r2SCAN+U gives tetragonal Mo2Nd2O7 [I41/a, tetragonal] an E_f of -2.89 eV/atom. r2SCAN predicts that tetragonal CuGa4Pd3Sr2 [P-4m2, tetragonal] has an E_f of -0.64 eV/atom. r2SCAN+U predicts that Ca2Fe2O7 [Fd-3m] has an E_f of -1.88 eV/atom. r2SCAN gives hexagonal AcBa3Ir2O9 [P63/mmc, hexagonal] an E_f of -2.27 eV/atom. r2SCAN predicts that tetragonal CoPt2Rh9 [P4/mmm, tetragonal] has an E_f of -0.01 eV/atom. r2SCAN gives orthorhombic Cr5GeRh6 [Immm, orthorhombic] an E_f of -0.25 eV/atom. r2SCAN+rVV10 predicts that tetragonal AuLa2Sb4 [P-4m2, tetragonal] has an E_f of -0.94 eV/atom. r2SCAN predicts that orthorhombic IrMn2 [Pnma, orthorhombic] has an E_f of -0.41 eV/atom. r2SCAN predicts that orthorhombic Cu5Ga6 [Immm, orthorhombic] has an E_f of 0.00 eV/atom. r2SCAN+rVV10 gives triclinic C15H10N4O2 [P-1, triclinic] an E_f of -0.07 eV/atom. r2SCAN predicts that Sc2PdPt [Fm-3m] has an E_f of -1.13 eV/atom. r2SCAN predicts that monoclinic AgPd3Sb [P21/m, monoclinic] has an E_f of -0.29 eV/atom. r2SCAN+rVV10 predicts that MnIn4SnSe8 [R3m] has an E_f of -0.65 eV/atom. r2SCAN+rVV10 gives trigonal Br6GaHgPa [P-31c, trigonal] an E_f of -1.10 eV/atom. r2SCAN+rVV10 predicts that triclinic C2H4LiNaO5 [P-1, triclinic] has an E_f of -1.33 eV/atom. r2SCAN+rVV10 gives PbGaO2Cl [P21/m] an E_f of -1.67 eV/atom. r2SCAN gives hexagonal GaInMg [P-62m, hexagonal] an E_f of -0.07 eV/atom. r2SCAN+rVV10 predicts that triclinic ordered Cs0.5Li0.5PbCl3 [P1, triclinic] has an E_f of -1.71 eV/atom. r2SCAN predicts that tetragonal BeCaF4 [I41/a, tetragonal] has an E_f of -3.89 eV/atom. r2SCAN+U+rVV10 predicts that monoclinic Br4LiNi [P21/c, monoclinic] has an E_f of -0.79 eV/atom. r2SCAN+rVV10 predicts that monoclinic C16H13ClO2 [P21, monoclinic] has an E_f of -0.11 eV/atom. r2SCAN predicts that tetragonal Ir4PtRh5 [P4/mmm, tetragonal] has an E_f of -0.03 eV/atom. r2SCAN predicts that Y4Ni3Sn [Pmm2] has an E_f of -0.44 eV/atom. r2SCAN gives Mg2NbPd3 [P4/mmm] an E_f of -0.56 eV/atom.